r2SCAN+rVV10 with HSE06 band edges predicts that the cubic SrS(100)/cubic RbGeI3(100) heterointerface has a valence offset (film less substrate) of -2.02 eV and a conduction offset (film less substrate) of 1.04 eV.
r2SCAN+rVV10 with HSE06 band edges gives the rhombohedral RbSmSe2(0001)/hexagonal MoTe2(0001) heterointerface, coincidence cell 2 (remark: 4f levels left out) a valence offset (film less substrate) of 0.793 eV and a conduction offset (film less substrate) of 2.10 eV.